Within DD-RSH-CAM, ZrSn2S4Se2 (#156) (+3% strain along the [11-20] axis, no transverse cell relaxation) is found to have a computed minimum vertical band gap of 2.124 eV.
B6As5N (P31m) was studied in r2SCAN meta-GGA, where its ρ equals 5.155 g cm⁻³, its average nearest-neighbour interatomic distance equals 1.860 Å, its unit-cell edge length a equals 5.613 Å, its c-axis lattice parameter equals 5.354 Å, its average bond length from N to its 4 closest atoms equals 1.638 Å and its average bond length from As to its 4 closest atoms equals 2.078 Å.
Within HSE06+BSE, zinc silicate (Zn2SiO4) (#121) (at 12 GPa) is found to have an index of refraction n at a wavelength of 589 nm accounting for electron-hole attraction of 1.812. Measurements on Zn2SiO4 (R-3) at ambient pressure find a refractive index of 1.72.
Within r2SCAN meta-GGA, BeHg2Zn2Se5 (#119) (+2.4% strain along the [100] axis, no transverse cell relaxation) (remark: without LO-TO splitting) is found to have a maximum zone-center phonon frequency (no LO-TO splitting) of 460 cm^-1.
Within r²SCAN+D3(BJ), TiPtS2Se2 (#164) (at 1.5 GPa) is found to have a density of electronic states g(E) within roughly 0.2 eV on either side of the Fermi level of 0.161 states/eV per atom.
CaAg3Ga2 (#65) was studied in PET-OMAD-S (machine-learned potential) (remark: without LO-TO splitting), where its maximum zone-center phonon frequency (no LO-TO splitting) equals 223 cm^-1.
Within DFT (PBEsol), Heusler MnFe2Si (+1.5% strain along the [001] axis, no transverse cell relaxation) (remark: without LO-TO splitting) is found to have a maximum zone-center phonon frequency (no LO-TO splitting) of 340 cm^-1.
LaCoNiB2 (#119) was studied in HSE06 hybrid DFT, where its elastic stiffness coefficient c33 equals 207.3 GPa, its elastic stiffness coefficient c44 equals 78.52 GPa, its Poisson's ratio (Voigt–Reuss–Hill average) equals 0.233, its polycrystalline longitudinal sound velocity equals 6.156 km/s, its polycrystalline shear wave velocity equals 3.633 km/s and its ΘD (elastic) equals 509.2 K.
TiVW2N2 (#44) was studied in r2SCAN meta-GGA, where its enthalpy of formation equals -0.7 eV/atom.
Within BLYP, BaIrPdO6 (#149) ((0001) in-plane biaxial strain of -2.4%, no out-of-plane cell relaxation) is found to have a density of electronic states g(E) within roughly 0.2 eV on either side of the Fermi level of 0.337 states/eV per atom, a spin polarisation in the vicinity of the Fermi level of 12.17 % and a largest atomic spin magnetic moment of 1.313 μ_B.
Within PBEsol+DMFT, CaMgVI6 (#149) (-1% biaxial strain parallel to (0001)) is found to have a largest lasting magnetic moment of any d shell in the paramagnetic regime of 3.013 μ_B and a largest equal-time local magnetic moment of any d shell of 3.100 μ_B.
MnPtCu2 (#139) ([110] axis strained uniaxially by +1.5%) was studied in PET-OMat-S (machine-learned potential), where its strain energy equals 1.469 meV per atom and its stress along the uniaxial loading direction (positive for tension) equals 2.316 GPa.
NiAl (P213) was studied in MS1, where its density of electronic states g(E) within roughly 0.2 eV on either side of the Fermi level equals 0.336 states/eV per atom.
Within PBEsol on HSE06 bands+SOC, zinc diphosphide (ZnP2) (#98) is found to have a one-third of the trace of the electron mobility tensor at 300 K of 364.9 cm²/Vs, an electron mobility perpendicular to the c axis at 300 K of 199.9 cm²/Vs, a mobility of electrons parallel to the c axis at T = 300 K of 694.8 cm²/Vs, an orientation-averaged mobility of holes at 300 K of 540.0 cm²/Vs, a hole mobility perpendicular to the c axis at 300 K of 459.4 cm²/Vs and a hole mobility along the c axis at 300 K of 701.0 cm²/Vs. Measurements on ZnP2 (α, tetragonal, P41212) find an electron mobility of 1800 cm²/(V s). Measurements on ZnP2 (β, monoclinic, P21/c) find a hole mobility of 20 cm²/(V s).
Au2AgSn3In2 (#115) was studied in optB88-vdW (remark: doubtful: it includes the strain energy of another functional's geometry), where its enthalpy of formation equals 0.0 eV/atom.
Within DFT (PBEsol), WAlN2 (P3m1) is found to have a bulk modulus B of 253 GPa.
Within HSE06 hybrid DFT, In2Al2NSb3 (#115) is found to have a lowest optical phonon frequency at Γ (imaginary shown as negative) of 41.94 cm^-1.
Within BEEF-vdW, ordered Ba1.5Sr1.5OS2 (#8) (remark: doubtful) is found to have an electron effective mass m* of 0.51 m0.
Within DFT-LDA, yttrium orthoaluminate (YAlO3) (#11) is found to have a VRH shear modulus G of 61.14 GPa, a Hill-averaged Young's modulus of 161.7 GPa, a Poisson's ratio (Voigt–Reuss–Hill average) of 0.322, a polycrystalline longitudinal sound velocity of 7.454 km/s and a polycrystalline shear wave velocity of 3.817 km/s. Experiment gives YAlO3 (perovskite structure, Pnma) a longitudinal speed of sound of 8.12 km/s (polycrystal) and a transverse speed of sound of 4.57 km/s (polycrystal).
Within DFT (PBEsol), theta-manganese mononitride ((001) in-plane biaxial strain of +2.4%, no out-of-plane cell relaxation) is found to have a net spin moment of 0.0 μB per atom.
ordered Rb0.5K0.5BrF (#63) (+1.5% biaxial strain parallel to (100)) was studied in r2SCAN meta-GGA, where its unit-cell edge length a equals 5.533 Å, its b equals 19.81 Å, its c-axis lattice parameter equals 5.672 Å, its ρ equals 3.445 g cm⁻³, its average nearest-neighbour interatomic distance equals 2.535 Å and its shortest bond length from F to its first coordination sphere equals 2.478 Å.
Within r2SCAN meta-GGA, LiBrF6 (#166) (remark: doubtful: two programs disagree under PBEsol) is found to have a hole conductivity effective mass (directional harmonic mean) of 1.344 m0.
ZnHgSe2 (Cm) (+2% uniaxial strain along [001]) was studied in DFT-LDA, where its lowest optical phonon frequency at Γ (imaginary shown as negative) equals 20.22 cm^-1.
Within PET-MAD-S 1.6 (machine-learned potential), CsLiHgS2 (#119) is found to have a VRH shear modulus G of 15.56 GPa, a Hill-averaged Young's modulus of 38.91 GPa, an elastic stiffness coefficient c11 of 59.36 GPa, an elastic stiffness coefficient c12 of 7.93 GPa, an elastic stiffness coefficient c13 of 14.61 GPa and an elastic stiffness coefficient c33 of 42.27 GPa.
Within DFT (PBEsol), CaIn2SnO6 (#146) (at 12 GPa) (remark: without LO-TO splitting) is found to have a maximum zone-center phonon frequency (no LO-TO splitting) of 656 cm^-1.
Cs2PbSe2O8 (#166) was studied in r2SCAN meta-GGA, where its average volume per atom equals 18 Å³ per atom.
NbVW2 (#216) was studied in r2SCAN meta-GGA, where its electron mean free path at 300 K equals 9.075 nm.
Within DFT (PBEsol), Nb2Ru3Co (#166) is found to have an elastic stiffness coefficient c33 of 458.6 GPa, an elastic stiffness coefficient c44 of 104.6 GPa, a Poisson's ratio (Voigt–Reuss–Hill average) of 0.327, a polycrystalline longitudinal sound velocity of 6.315 km/s, a polycrystalline shear wave velocity of 3.199 km/s and a ΘD (elastic) of 438.5 K.
Within DFT (PBEsol), V4CrFe (#123) is found to have a lowest optical phonon frequency at Γ (imaginary shown as negative) of 117.4 cm^-1.
enargite-type copper thiophosphate (-1.5% biaxial strain parallel to (010)) was studied in r²SCAN+D3(BJ), where its low-frequency dielectric constant equals 10.
Within MACE-MPA-0 (machine-learned potential), Sr3PdAs4 (#71) is found to have a lowest optical phonon frequency at Γ (imaginary shown as negative) of 56.69 cm^-1.
zinc telluride (ZnTe) (shear strain of +4.5% between the [001] and [110] directions) was studied in DFT (PBEsol) (remark: doubtful), where its average high-frequency dielectric constant equals 9.115 and its directionally averaged long-wavelength refractive index equals 3.019. Experiment gives unstrained ZnTe (sphalerite, F-43m) an electronic permittivity of 7.28. Experiment gives unstrained ZnTe (zincblende, F-43m) a refractive index of 2.8 (at 1030 nm).